Calculated properties

Q: What does DFT-LDA give for Pca2_1 HfO$_{2}$:Ca with 3.12% Ca on the cation sublattice and 1.56% compensating plus 3.12% uncompensated V_O on the O sublattice (zero stress, one Hf$_{31}$CaO$_{61}$ special quasirandom structure (SQS)) (remark: not checked against measurements)?
A: The lattice constant a is 5.185 Å, the lattice constant b is 4.974 Å and the lattice constant c is 5.001 Å.

Task: estimate the DFT (r2SCAN) result for ZnS with 16.7% cation-site Ca doping in the layered-hexagonal (h-BN-type) phase, layers held planar (zero stress, one Zn$_{40}$Ca$_{8}$S$_{48}$ special quasirandom structure (SQS)) (remark: not checked against measurements).
Answer: lattice constant a 4.065 Å and lattice constant c 5.887 Å

Task: estimate the DFT-LDA result for zinc blende AlN co-doped with 12.5% In and 12.5% Gd on the cation sites (zero stress, one Al$_{36}$In$_{6}$Gd$_{6}$N$_{48}$ special quasirandom structure (SQS)) (remark: not checked against measurements).
Answer: lattice constant a 4.524 Å

Q: What does r2SCAN+rVV10 give for zinc blende ZnO co-doped with 8.33% Li and 8.33% B on the cation sites (zero stress, one Zn$_{40}$Li$_{4}$B$_{4}$O$_{48}$ special quasirandom structure (SQS)) (remark: not checked against measurements)?
A: The lattice constant a is 4.451 Å.

Task: estimate the DFT (r2SCAN) result for zinc blende AlN with Li on 8.33% of the cation sites and P on 8.33% of the cation sites (stress-free, one quasi-random Al40Li4P4N48 cell) (remark: not checked against measurements).
Answer: lattice constant a 4.354 Å

Q: What does r2SCAN+rVV10 give for Zn/Ge co-doped rocksalt AlN with 4.17% Zn and 4.17% Ge on the cation sites (zero stress, one Al$_{44}$Zn$_{2}$Ge$_{2}$N$_{48}$ special quasirandom structure (SQS)) (remark: not checked against measurements)?
A: The lattice constant a is 4.053 Å.

Task: estimate the DFT (PBEsol) result for GaN:Mg,Sn (8.33 and 8.33 cat%, respectively), layered hexagonal structure with the layers fixed flat (zero stress, one Ga$_{40}$Mg$_{4}$Sn$_{4}$N$_{48}$ special quasirandom structure (SQS)) (remark: not checked against measurements).
Answer: lattice constant a 3.359 Å and lattice constant c 4.701 Å

Task: estimate the DFT-LDA result for zinc blende Al$_{0.67}$Sc$_{0.33}$N co-doped with 8.33% Ca and 8.33% Si on the cation sites (zero stress, one Al$_{24}$Sc$_{16}$Si$_{4}$Ca$_{4}$N$_{48}$ special quasirandom structure (SQS)) (remark: not checked against measurements).
Answer: lattice constant a 4.541 Å

Q: What does DFT (PBEsol) give for layered hexagonal (held flat) AlN with Mg on 25% of the cation sites and Hf on 25% of the cation sites, with the dopants filling adjacent basal planes in turn (variable-cell relaxation to zero stress, Al$_{24}$Mg$_{12}$Hf$_{12}$N$_{48}$ supercell) (remark: not checked against measurements)?
A: The lattice constant a is 3.539 Å and the lattice constant c is 4.243 Å.

Q: What does DFT (r2SCAN) give for zinc blende ZnO co-doped with 8.33% Li and 8.33% Sc on the cation sites (zero stress, one Zn$_{40}$Li$_{4}$Sc$_{4}$O$_{48}$ special quasirandom structure (SQS)) (remark: not checked against measurements)?
A: The lattice constant a is 4.563 Å.

Q: What does r2SCAN+rVV10 give for perovskite BaZrO3 with 1 Sc for Zr and 1 interstitial H in 8 formula units (lowest arrangement found, stress-free, space group Pm, pseudocubic axes a ≤ b ≤ c) (remark: not checked against measurements)?
A: The lattice constant a is 4.176 Å, the lattice constant b is 4.203 Å, the lattice constant c is 4.206 Å, the volume per formula unit is 73.83 Å³, the mean bond angle at the anions that join octahedra is 173.7 degrees and the largest deviation of a cell angle from 90° is 0.4 degrees.

Q: What does DFT (r2SCAN) give for zinc blende AlN co-doped with 16.7% Sr and 16.7% Ge on the cation sites (zero stress, one Al$_{32}$Sr$_{8}$Ge$_{8}$N$_{48}$ special quasirandom structure (SQS)) (remark: not checked against measurements)?
A: The lattice constant a is 4.571 Å.